Calculated properties

At the DD-r2SCAN level, Sc on Hf's site next to a vacancy of O in monoclinic HfO2 (P21/c) (in its lowest form at each charge) (remark: not checked against measurements) shows a relaxation volume (charge state -1, electron reservoir at the VBM) of 0.0 Å³, a relaxation volume at charge -1, Fermi level at the bottom of the conduction band of -1.3 Å³, a dΔE_f/dε for (001) in-plane biaxial strain (positive in tension), q = -1, ε$_F$ = 0 at the VBM of -31 meV/% and a dE_f/dε (uniaxial stress ∥ [100], tensile ε > 0, q = -1, E$_F$ = E$_{VBM}$) of -47 meV/%.
According to r2SCAN + harmonic transition-state theory, a Si dangling bond (backed by three O) near the interface of SiO2 on Si0.5Ge0.5(001) strained to Si (3.6 Å into the amorphous SiO2 from interface 2, total charge 0, reaction: Si-F + H2O → Si-OH + HF) (remark: one path at one site in one model; the products have a lower arrangement; only H's modes are counted; no tunnelling; not checked against measurements) has a ratio of reverse rate constants for H and D, k$_r$(H)/k$_r$(D), at 125 °C of 3.0 and a ratio of reverse rate constants for H and D, k$_r$(H)/k$_r$(D), at 400 °C of 2.1.
At the G0W0@ωB97X-D3(BJ)//ωB97X-D3(BJ) level, gaseous AsHBr2 (name: dibromoarsine) shows a BE of occupied level 7 (levels counted from the highest, degeneracies grouped) of 19.9 eV.
According to HSE06 ΔSCF on r2SCAN+rVV10 geometries, a C atom (in C6H17N3Zr; bonded to 2 H, N and Zr) of the adsorbed product of the step O-Zr(NMe2)3* + O → O-Zr(NMe2)2(NMeCH2)* + OH (earlier: Zr(NMe2)4 binds at O-H and loses NMe2 as HNMe2) on hydroxylated α-cristobalite SiO$_2$(101) (single silanols, 4.9 OH/nm²) (surface coverage 0.61 nm⁻²) (remark: its lab check passed, but had no case like this; the product may have lower forms; less sure, as electrons probably drifted into a level that the hole pulls down) has a binding energy E$_b$ of the carbon 1s level with respect to the vacuum level of the surface without adsorbates (calibrated to one measured line) of 289.83 eV.